Simulation summary

- gaseous SMe, name: methanethiyl radical: binary-encounter-Bethe (BEB) theory on Hartree-Fock orbitals with an ωB97M-V threshold (remark: not checked against measurements) electron-impact ionization rate constant (Maxwellian EEDF, T$_e$ = 2 eV) 2.4e-16 m³/s, electron-impact ionization rate constant (Maxwellian EEDF, T$_e$ = 3 eV) 1.7e-15 m³/s, electron-impact ionization rate constant (Maxwellian EEDF, T$_e$ = 5 eV) 1e-14 m³/s, electron-impact ionization rate constant (Maxwellian EEDF, T$_e$ = 10 eV) 5e-14 m³/s
- silicon dioxide, primary knock-on oxygen atom, alpha-quartz lattice, 180-atom simulation box at 0 K, [0.45 0.55 -1 -0.62] recoil from a site 2-fold coordinated by Si, 48° off head-on with a bonded neighbor, O atom 4.5 Å along and 0.6 Å off the launch line: r²SCAN molecular dynamics (remark: not checked against measurements) total formation energy of the relaxed defects left by a recoil of 22.6 eV 7.48 eV, total formation energy of the relaxed defects left by a recoil of 24.8 eV 7.47 eV
- substitutional H on the Se site in freestanding 1T-ZrSe$_2$ monolayer: rev-vdW-DF2 (remark: depends on the cell's size; not checked against measurements) E^f[D^0] with H$_2$ gas and solid Se as reservoirs 1.78 eV
- copper [#225], 1/2⟨110⟩ edge dislocation with an H interstitial, 1/2⟨110⟩(111) slip system, dislocation line along ⟨112⟩, one defect every 8.7 Å along the dislocation: RPBE on PBEsol geometries (remark: the same calculation in r2SCAN missed its lab check) binding energy to the dislocation (positive = attractive) 0.10 eV